Calculated properties

r²SCAN+U predicts that orthorhombic TiV$_2$O$_7$ (Pna2$_1$) has a net moment of 0.00 μB/atom.
r²SCAN+rVV10 gives CaMg2Sn2 (P-3m1) a density of 3.88 g/cm³, an energy above competing phases of 166 meV/atom, a cohesive energy of 2.87 eV/atom and a states at Fermi level of 0.46 per eV per atom.